DFT results

Ga2O3 (gallium oxide) (R-3c, #167), α-Al2O3 structure type, tensile axis ∥ [10-10], other σ_ij = 0
functional: DFT (r2SCAN)
remark: not checked against measurements
critical engineering strain ε_c at peak tensile stress: 10 %